We ran PBEsol on a lattice vacancy next to a substitutional silver dopant in Pt (in the lowest form on its migration path) (remark: a rival form or path lies close; this method missed its lab check) and found that its relaxation volume ΔV$_{rel}$ is -5.3 Å³.
We ran r2SCAN on an O atom (bonded to 3 In; 3.31 Å from the defect) at interstitial H (charge -1; as a hydroxyl; nearest metals Zn at 2.4 Å, In at 2.5 Å, Zn at 2.6 Å, In at 2.8 Å and In at 3.1 Å) in amorphous InZnO_x (In/Zn = 2/1) (remark: not checked against measurements; a learned potential made the glass; metals trap two of the electrons, and in HSE06 such forms are almost never as stable as charge +1; includes a lasting rearrangement of the glass; without the cell's charged background, about 0.2 eV higher per unit of positive charge; with the core hole its sign may differ) and found that its initial-state oxygen 1s core-electron binding energy minus its mean value in the film without defects is -0.15 eV and its initial-state O 1s core-level shift (CLS) from the same atom's binding energy in the pristine structure is 0.00 eV.
When a substrate-free layer, 0.64 nm thick, parallel to the (110) plane of OsAl in Pm$\bar{3}$m (3 atomic layers) is calculated with PBEsol on rescaled r²SCAN geometries (remark: this method missed its lab check on elements' work functions), the work function Φ is 4.95 eV.
When a native oxygen interstitial next to a substitutional titanium impurity at the indium site in bixbyite In$_2$O$_3$ (charge +2, spin 1/2, on the In site with 6 O at a mean 2.19 Å, about C1 symmetry, nucleus: In with 6 O at 2.08 to 2.29 Å, 3.21 Å from the atom with the most spin) is calculated with r²SCAN on HSE06 geometries (remark: the isotropic part lacks core polarization), the Fermi contact hyperfine parameter a of ¹¹⁵In is -21.8 MHz and the anisotropic ¹¹⁵In hyperfine interaction constant b (A∥ = a + 2b) is -0.47 MHz.